Simulation summary

We ran HSE06 hybrid DFT on Na₂SiN₂ [Pbcn] and found that its calculated energy band gap is 3.55 eV.
We ran r2SCAN meta-GGA on Ag₃SF [P2₁/c] and found that its cell volume per atom is 17.3 A^3/atom.
We ran r2SCAN+rVV10 shifted to the HSE06 gap on RbSmCdSe3 [Cmcm] and found that its RI (long-wavelength limit) is 2.34, its clamped-ion dielectric permittivity ε(∞) is 5.46, its index of refraction n for 589 nm light is 2.49, its optical anisotropy Δn in the long-wavelength limit is 0.115, its 589 nm birefringence is 0.148 and its Abbe number is 10.
When Rb3Ac2US6 [C2/m] is calculated with r2SCAN+rVV10, the electron effective mass along b is 0.48 m₀, the effective mass of conduction electrons along a direction inclined 8° to the reciprocal lattice vector a* is 0.51 m₀ and the conduction-band effective mass at 8° from the c axis is 0.64 m₀.
We ran r2SCAN meta-GGA on CaOsSi [P4/nmm] and found that its formation energy per atom is -0.54 eV atom⁻¹.
We ran r2SCAN meta-GGA on Th₆C₃N₂H [C2/m] and found that its nitrogen electric field gradient (Vzz) is -0.05 ×10²¹ V/m², its EFG asymmetry parameter η at the N site is 0.16, its magnitude of CQ(N) is 0.024 MHz, its highest nuclear quadrupole resonance frequency of nitrogen is 0.019 MHz and its hydrogen electric field gradient (Vzz) is 0.02 ×10²¹ V/m².
When fluorite-type copper dialuminide is calculated with r2SCAN meta-GGA, the L* (CIELAB colour) is 65, the CIE a* is 2, the b* is -30 and the chroma (C*ab) is 31.
We ran r2SCAN+rVV10 on C₁₃H₁₃ClN₂O [P-1] and found that its carbon 2p occupation number per atom is 2.7, its C 2p-band center vs. VBM (occupied states) is -5.45 eV, its hydrogen 1s occupation number per atom is 0.6, its H 1s-band center vs. VBM (occupied states) is -6.66 eV, its oxygen 2p occupation number per atom is 5.0 and its O 2p-band center vs. VBM (occupied states) is -4.20 eV.
When KMn(CO₃)(PO₄) [P2₁] is calculated with r2SCAN+U shifted to the HSE06 gap, the n(589 nm) at 14° from the a axis is 1.80, the refractive index at 589 nm for light polarized along b is 1.82 and the refractive index (589 nm, 23° from c) is 2.05.
We ran r2SCAN meta-GGA on cesium molybdenyl iodate [Pna2₁] and found that its cell volume per atom is 17.2 A^3/atom.
We ran r2SCAN meta-GGA on Ti₃V₃Pt₂ [R32] and found that its net spin moment is 0.00 μB per atom.
When BaSn₄(PO₄)₆ [R-3] is calculated with r2SCAN meta-GGA, the mn* parallel to the (001) plane is 0.59 m₀ and the electron m* (∥ c) is 0.51 m₀.
We ran HSE06 hybrid DFT on iron(III) hydrogen diphosphate [P2₁/c] and found that its calculated energy band gap is 3.97 eV.
When Ti5CuSb2 [I4/mcm] is calculated with r2SCAN meta-GGA, the net spin moment is 0.00 μB per atom.
When LaNb₄S₈ [C2/m] is calculated with r2SCAN meta-GGA, the lanthanum 5d occupation number per atom is 1.6, the lanthanum 4f occupation number per atom is 0.2, the La 4f-band center vs. EF (occupied states) is -2.43 eV, the niobium 4d occupation number per atom is 4.0, the sulfur 3p occupation number per atom is 4.5 and the S 3p-band center vs. EF (occupied states) is -3.57 eV.
When Mn2PtAl [I-4m2] is calculated with r2SCAN meta-GGA, the K0 is 135 GPa.